First-principles data

With HSE06, we obtain for SmHS [P-6m2] (remark: 4f levels left out) a calculated least direct gap of 3.09 eV.
With HSE06, we obtain for AsBrNaY [P4/mmm, #123] a calculated band gap of 0.00 eV.
Calculations on Rh5Te8Y7 [Amm2, #38] with r2SCAN+rVV10 yield a magnetic moment of 0.00 μB/atom.
Calculations on MgNNi [P42/mmc, #131] with PBE yield a magnetic moment of 0.00 μB/atom.
Calculations on HfRe [Pm-3m] with r2SCAN yield a calculated band gap of 0.00 eV.
Calculations on rock-salt tin monophosphide with r2SCAN yield a formation energy of 0.00 eV/atom.
Calculations on chalcopyrite BeP2Si with diffusion Monte Carlo on cohesion (with LDA's fixed nodes, against r2SCAN+rVV10) yield a correction by diffusion Monte Carlo to the cohesive energy of -0.26 eV per atom.
With r2SCAN, we obtain for Rb3VO4 [I-42m] a density of 3.67 g/cm³, an energy above competing phases of 64 meV/atom and a cohesive energy of 4.57 eV/atom.